DFT results

CoAlCu2 (P4mm) by SCAN -> density of electronic states g(E) within roughly 0.2 eV on either side of the Fermi level 0.460 states/eV per atom, average electron speed at the Fermi level 4.846 10⁵ m/s, spin polarisation near the Fermi level -29.56 %, largest single-site spin moment (m_max) 1.134 μ_B
IrPtGeSi (Pmn2₁, orthorhombic), -1% strain applied along the [010] axis by GGA-PBE -> density of electronic states g(E) within roughly 0.2 eV on either side of the Fermi level 0.145 states/eV per atom, E_strained − E_unstrained 1.368 meV atom⁻¹, σ_uniaxial (tensile > 0) -2.809 GPa